Task: estimate the r2SCAN+D3(BJ)-ATM result for the (100) surface of TiVO4 (space group Pmma) (3.8 Å film) (remark: doubtful: the result may have an error that comes from the set-up or the analysis).
Answer: largest local spin magnetic moment μ_spin 0.841 μ_B